{"formula": "Pb3Ti2SnO9", "sg": "Cm", "case": "uniaxial strain ∥ [001]: -3%, transverse dimensions constant", "xc": "WC", "calculated min. direct gap [eV]": 2.136}
{"formula": "ordered CdS0.5Se0.5", "sg": "R3m", "case": "(0001) in-plane biaxial strain of +1%", "xc": "PBEsol", "remark": "without LO-TO splitting", "highest-frequency Γ mode without LO–TO splitting [cm⁻¹]": 261}
{"formula": "rhombohedral GeTe", "case": "+2.4% axial strain in the [0001] direction", "xc": "HSE06@PBE", "remark": "doubtful: the step to a band edge, which was taken from another method's bands, may not hold here", "calculated min. direct gap [eV]": 0.888}
{"formula": "Sb2Se3", "case": "2D form", "xc": "HSE06@PBE", "electron affinity χ [eV]": 4.63}
{"formula": "SnSi4C5", "sg": "I-4m2", "case": "+2.25% shear strain between [110] and [001]", "xc": "PBE", "average nearest-neighbour interatomic distance [Å]": 1.926, "shortest Sn–X distance (X in the first shell) [Å]": 2.127, "longest Sn–neighbour distance in the first coordination sphere [Å]": 2.144}
{"formula": "InScAlN3", "sg": "P21", "xc": "HSE06", "calculated min. direct gap [eV]": 3.866}
{"formula": "LuAu3Al7", "sg": "R-3c", "case": "uniaxial strain ∥ [11-20]: +1%, transverse dimensions constant", "xc": "r2SCAN", "average nearest-neighbour interatomic distance [Å]": 2.634, "shortest Lu–X distance (X in the first shell) [Å]": 3.221, "longest Lu–neighbour distance in the first coordination sphere [Å]": 3.374}
{"formula": "HfGeSi2O8", "sg": "Pmm2", "xc": "rVV10", "remark": "doubtful", "hole eff. mass (directional harmonic avg.) [m₀]": 1.391}
{"formula": "K2TeCl6", "sg": "Fm-3m", "xc": "MACE-MPA-0 (machine-learned potential)", "aggregate compressional wave velocity VP [km/s]": 2.349, "isotropic aggregate VS [km/s]": 1.190, "elastic Debye temperature θD [K]": 125.9}
{"formula": "ordered InP0.6As0.4", "sg": "R3m", "case": "(0001) in-plane biaxial strain of +1.2%", "xc": "PBEsol", "relative change in the (0001) interplanar spacing [%]": -0.722}
{"formula": "LaHf3Bi5", "sg": "P-62m", "case": "at a pressure of 1.5 GPa", "xc": "PBE", "electronic DOS in a window of about ±0.2 eV centered on the Fermi energy [states/eV per atom]": 0.506}
{"formula": "Li2TaNbO6", "sg": "R-3", "case": "(10-10) in-plane biaxial strain of +1%", "xc": "PBE", "average volume per atom [Å^3/atom]": 11.0}
{"formula": "Pb2SnSe3", "sg": "Pmmm", "case": "at a pressure of 1.5 GPa", "xc": "PBEsol", "unit cell dimension a [Å]": 3.641, "b-axis lattice constant [Å]": 7.291, "cell length c [Å]": 10.94, "crystal density [g cm⁻³]": 8.805, "average nearest-neighbour interatomic distance [Å]": 3.134, "shortest Pb–X distance (X in the first shell) [Å]": 3.145}
{"formula": "Zn4Se2TeS", "sg": "Pmm2", "xc": "HSE06", "calculated electronic band gap [eV]": 1.98}
{"formula": "ordered MoS0.5Se1.5", "case": "2D form, +1.5% uniaxial strain along the shortest lattice vector", "xc": "GFN1-xTB (tight binding)", "strain energy [meV atom⁻¹]": 1.635, "uniaxial stress (tension positive) [N/m]": 1.062}
{"formula": "Fe3Pd4Ni2Si3", "sg": "P-3m1", "xc": "PBE", "formation energy [eV atom⁻¹]": -0.26}
{"formula": "γ-Ba4Ta2O9", "sg": "P63/m", "case": "(0001) in-plane biaxial strain of +2.4%", "xc": "PBEsol", "remark": "without LO-TO splitting", "highest-frequency Γ mode without LO–TO splitting [cm⁻¹]": 771}
{"formula": "RuNiSi4", "sg": "R-3m", "xc": "PBE", "average volume per atom [Å^3/atom]": 14.3}
{"formula": "MoSSe", "sg": "P63mc", "case": "(0001) in-plane biaxial strain of +2.4%", "xc": "rev-vdW-DF2", "lowest zone-center optical phonon frequency (negative if imaginary) [cm⁻¹]": 27.17}
{"formula": "Mg7CuO8", "sg": "P2/m", "xc": "LDA", "max. atomic spin moment ms [μ_B]": 0.594}
{"formula": "LiAlSe2", "sg": "R3m", "xc": "PBEsol", "conduction-band effective mass [m₀]": 0.18}
{"formula": "AuHO", "sg": "Aem2", "xc": "r²SCAN+D3(BJ)", "hole eff. mass (directional harmonic avg.) [m₀]": 0.402}
{"formula": "BiNbO4", "sg": "Cmmm", "xc": "SevenNet-l3i5 (machine-learned potential)", "lowest zone-center optical phonon frequency (negative if imaginary) [cm⁻¹]": -153.4}
{"formula": "ordered In0.2Ga0.8P", "sg": "I-4", "xc": "GFN1-xTB (tight binding)", "remark": "without LO-TO splitting", "highest-frequency Γ mode without LO–TO splitting [cm⁻¹]": 349}